Calculated properties

HfSc3Ta4Ga4 in I4mm, tetragonal, ε_[100] = -4.5%, uniaxial; r2SCAN; electronic DOS in a window of about ±0.4 eV centered on the Fermi energy: 0.673 states/eV per atom; uniaxial tensile stress (negative in compression): -13.12 GPa
Sr2AuGe in Amm2, orthorhombic; r2SCAN; electronic DOS in a window of about ±0.2 eV centered on the Fermi energy: 0.575 states/eV per atom; mean Fermi speed: 3.473 10⁵ m/s; orientationally averaged unscreened plasma frequency: 2.813 eV; ρ × λ (directional average): 27.36 10⁻¹⁶ Ω m²
CaGaSi in Imma, orthorhombic; r2SCAN; mean atomic volume: 19.1 A^3/atom
Cu2ZnSiS2Se2 in Fmm2, orthorhombic, -3% (001) biaxial strain; MACE-MPA-0 (machine-learned potential); mean atomic volume: 19.7 A^3/atom
Pd5Tl in Cmmm; HSE06; mean atomic volume: 16.0 A^3/atom
ordered CaIn1.5Ga0.5Te4 in Pm, monoclinic, +3.6% (010) biaxial strain; PBEsol (remark: without LO-TO splitting); top zone-centre optical mode: 202 1/cm
palladium diphosphide (PdP2) in C2/c, monoclinic, ε_[001] = -2.4%, uniaxial; PBEsol; strain-induced change in total energy: 9.217 meV/atom; uniaxial tensile stress (negative in compression): -7.374 GPa
ordered YCoSi0.25Ge0.75 in I4mm, tetragonal; r2SCAN; heat of formation: -0.65 eV per atom